compound, system, functional, remark, mixing enthalpy ΔH_mix with respect to Al2SeS and Ga2SeS in the same 2D structure [meV atom⁻¹]
AlGaSeS, 2D slab, PBEsol, doubtful: the cell and its end members may not have kept one structure, -23.45